Compound & Case & Theory & ∠(Cl–W–Cl)_max [degrees] \\
\hline
gaseous W(tBu)Cl5 & name: (tert-butyl)pentachlorotungsten & ωB97X-D3(BJ) & 169 \\